1. LiOsO3 (space group R-3c), +1.5% equibiaxial strain in (0001): GGA-PBEsol density of electronic states g(E) within roughly 0.2 eV on either side of the Fermi level 0.534 states/eV per atom, strain energy per atom 3.872 meV/atom, avg. in-plane stress (+ = tension) 4.359 GPa
2. ZnGeNAs (space group P3m1): GGA-PBE density of electronic states g(E) within roughly 0.2 eV on either side of the Fermi level 0.537 states/eV per atom
3. NiCuAl3 (space group P3m1): GGA-PBEsol density of electronic states g(E) within roughly 0.2 eV on either side of the Fermi level 0.198 states/eV per atom
4. RhNiCu (space group I4mm), -1% equibiaxial strain in (001): GGA-PBE density of electronic states g(E) within roughly 0.2 eV on either side of the Fermi level 1.266 states/eV per atom, ⟨vF⟩ 2.773 10⁵ m/s, spin polarization around the Fermi energy -38.41 %, largest local magnetic moment (spin contribution) 0.662 μ_B, strain energy per atom 1.288 meV/atom
5. Mo (space group Im-3m), +1.2% uniaxial strain along [111]: DFT-LDA density of electronic states g(E) within roughly 0.2 eV on either side of the Fermi level 0.622 states/eV per atom, ⟨vF⟩ 8.188 10⁵ m/s, strain energy per atom 1.755 meV/atom, uniaxial stress (+ tensile, − compressive) 3.135 GPa
6. Fe3CoNi2 (space group P3m1): WC density of electronic states g(E) within roughly 0.2 eV on either side of the Fermi level 1.361 states/eV per atom, spin polarization around the Fermi energy 6.76 %, largest local magnetic moment (spin contribution) 2.136 μ_B
7. KLaNb2O6 (space group P4/mmm), +5.4% shear strain between [001] and [100]: GGA-PBEsol density of electronic states g(E) within roughly 0.2 eV on either side of the Fermi level 0.287 states/eV per atom
8. MnS (space group P63/mmc): GGA-PBE (remark: doubtful) density of electronic states g(E) within roughly 0.2 eV on either side of the Fermi level 0.301 states/eV per atom
9. CdIn2GeO6 (space group P-6m2): GGA-PBEsol density of electronic states g(E) within roughly 0.2 eV on either side of the Fermi level 0.084 states/eV per atom
10. CuGeAl2Te5 (space group P3m1): DFT-LDA (remark: doubtful) density of electronic states g(E) within roughly 0.2 eV on either side of the Fermi level 0.409 states/eV per atom
11. YAg2 (space group I4/mmm), +2.25% shear strain between [110] and [001]: GGA-PBE density of electronic states g(E) within roughly 0.2 eV on either side of the Fermi level 0.428 states/eV per atom, ⟨vF⟩ 5.563 10⁵ m/s, strain energy per atom 0.940 meV/atom, shear stress 0.652 GPa
12. AuCu2 (space group Fm-3m): GGA-PBE density of electronic states g(E) within roughly 0.2 eV on either side of the Fermi level 0.282 states/eV per atom, ⟨vF⟩ 9.144 10⁵ m/s